Q: What does HSE06 hybrid DFT give for SnTe (tin telluride) [R-3]?
A: The calculated smallest valence-to-conduction band separation at the same k-point is 0.90 eV.
Experiment gives SnTe (NaCl type, Fm-3m) a band gap of 0.18 eV (at L).